Computed values

When trigonal SnSi$_{5}$ (P3m1, trigonal) is calculated with PET-OMat-S (machine-learned potential), the formation enthalpy is 0.11 eV/atom.

We ran LAK on tetragonal ordered Cd$_{0.5}$Hg$_{0.5}$Se (P4/mmm, tetragonal) (started as P4/mmm) (remark: doubtful: it includes the strain energy of another functional's geometry) and found that its formation enthalpy is -0.23 eV/atom.

When trigonal Ge$_{2}$Au$_{2}$Te$_{5}$ (P$\bar{3}$m1, trigonal) (P-3m1 order with 0% unlike pairs) is calculated with PET-OMat-S (machine-learned potential) (remark: doubtful: it includes the strain energy of another functional's geometry), the formation enthalpy is -0.06 eV/atom.

When Ge3Sn (C2/m) is calculated with DFT (PBE), the formation enthalpy is 0.04 eV/atom.

We ran r2SCAN meta-GGA on monoclinic InGaAlAs$_{3}$ (Cm, monoclinic) and found that its formation enthalpy is -0.48 eV/atom.

When Pb2SSe (P4/mmm) is calculated with r2SCAN meta-GGA (remark: doubtful: it includes the strain energy of another functional's geometry), the formation enthalpy is -0.66 eV/atom.

When In2AlP2As (P3m1) is calculated with PET-MAD-S 1.6 (machine-learned potential), the formation enthalpy is -0.44 eV/atom.

We ran PW91 on tetragonal PdPt$_{3}$ (P4/mmm, tetragonal) and found that its formation enthalpy is -0.02 eV/atom.

We ran DFT (PBEsol) on cubic K$_{2}$LiBiI$_{6}$ (Fm$\bar{3}$m, cubic) and found that its formation enthalpy is -1.13 eV/atom.

When a sheet of InSb3Te6 is calculated with PET-OMAD-S (machine-learned potential), the formation enthalpy is -0.13 eV/atom.

We ran DFT (PBEsol) on orthorhombic Pd$_{5}$CoSi$_{2}$Ge (Amm2, orthorhombic) and found that its formation enthalpy is -0.60 eV/atom.

We ran SCAN on L12 LaPd3 (Pm-3m) (remark: doubtful: it includes the strain energy of another functional's geometry) and found that its formation enthalpy is -0.83 eV/atom.

We ran DFT (PBE) on orthorhombic MoCr$_{3}$O$_{8}$ (Cmmm, orthorhombic) and found that its formation enthalpy is -1.95 eV/atom.

When MgYLuO4 (I4mm) is calculated with MS2 (remark: doubtful: it includes the strain energy of another functional's geometry), the formation enthalpy is -3.12 eV/atom.

We ran MACE-MPA-0 (machine-learned potential) on GeSb2S4 (R3m) (remark: doubtful: it includes the strain energy of another functional's geometry) and found that its formation enthalpy is -0.18 eV/atom.

When orthorhombic PbCdO$_{2}$ (Pmma, orthorhombic) is calculated with PBE+D3 (remark: doubtful: it includes the strain energy of another functional's geometry), the formation enthalpy is -0.97 eV/atom.

When cubic HfZr$_{2}$Zn (Fm$\bar{3}$m, cubic) is calculated with DFT (PBE), the formation enthalpy is 0.04 eV/atom.

When monoclinic CoPt$_{3}$Ni$_{2}$ (C2/m, monoclinic) is calculated with DFT (PBEsol), the formation enthalpy is -0.04 eV/atom.

When BVC2 (P63mc) is calculated with r²SCAN+rVV10, the formation enthalpy is 0.34 eV/atom.

When trigonal Sc$_{3}$YIn$_{2}$Ga$_{3}$As$_{9}$ (P31m, trigonal) is calculated with DFT (PBEsol), the formation enthalpy is -0.54 eV/atom.

When cubic Li$_{3}$Bi (Fm$\bar{3}$m, cubic) is calculated with DFT (PBE), the formation enthalpy is -0.53 eV/atom. Experiment gives Li3Bi (Fm-3m) a formation enthalpy of -230 kJ/mol.

We ran PET-OMat-S (machine-learned potential) on tetragonal CaCo$_{2}$As$_{2}$ (I4/mmm, tetragonal) and found that its formation enthalpy is -0.60 eV/atom.

When Ta3NbC4 (C2/c) is calculated with DFT (PBE), the formation enthalpy is -0.64 eV/atom.

When hexagonal Ni3AlBi (P-6m2, no. 187) is calculated with AM05 (remark: doubtful: it includes the strain energy of another functional's geometry), the formation enthalpy is 0.01 eV/atom.

We ran SevenNet-l3i5 (machine-learned potential) on tetragonal LiNb$_{4}$O$_{5}$F (P4/mmm, tetragonal) and found that its formation enthalpy is -2.18 eV/atom.

When orthorhombic Pb$_{3}$Hg$_{3}$STe$_{5}$ (Pmmm, orthorhombic) is calculated with WC (remark: doubtful: it includes the strain energy of another functional's geometry), the formation enthalpy is -0.20 eV/atom.

We ran DFT-LDA on monoclinic Pt$_{2}$PAsSe$_{6}$ (Cm, monoclinic) (remark: doubtful: it includes the strain energy of another functional's geometry) and found that its formation enthalpy is -0.12 eV/atom.

When rhombohedral TiSiO$_{4}$ (R$\bar{3}$m, rhombohedral) is calculated with PW91 (remark: doubtful: it includes the strain energy of another functional's geometry), the formation enthalpy is -2.84 eV/atom.

We ran DFT (PBEsol) on orthorhombic HfTaNb$_{2}$C$_{4}$ (Cmmm, orthorhombic) (remark: doubtful: it includes the strain energy of another functional's geometry) and found that its formation enthalpy is -0.75 eV/atom.

We ran PET-MAD-S 1.6 (machine-learned potential) on trigonal Mg$_{6}$S$_{5}$Se (P3m1, trigonal) and found that its formation enthalpy is -1.64 eV/atom.

We ran DFT (PBE) on Al4PAsSb2 (Pm) and found that its formation enthalpy is -0.32 eV/atom.

We ran revPBE on cubic LuMg$_{3}$ (Pm$\bar{3}$m, cubic) and found that its formation enthalpy is -0.02 eV/atom.